Calculated properties

| Crystal | Symmetry | System | Theory | Result |
|---|---|---|---|---|
| low quartz (SiO2) | - | carbon-on-oxygen substitution, charge state -2, C1 symmetry | r2SCAN | mean distance from C to 3 Si neighbours (for the defect's C) 1.761 Å; net spin moment 0 μB |
| diamond cubic Si | - | carbon on a lattice site next to antimony on a lattice site, trigonal C_3v center, charge q = 0 | RPBE at r2SCAN's lattice | mean distance from C to 3 Si neighbours (for the defect's C, 64-site cell, one k-point) 1.973 Å |
| beta-Si3N4 | P63/m | carbon-on-nitrogen substitution, defect charge 0, point group C3h | RPBE at r2SCAN's lattice | mean distance from C to 3 Si neighbours (for the defect's C) 1.805 Å |
| Si2N2O | Cmc21 | C on N's site next to a vacancy of O, charge 0, C1 symmetry | HSE06 at r2SCAN's lattice | mean distance from C to 3 Si neighbours (for the defect's C) 1.829 Å |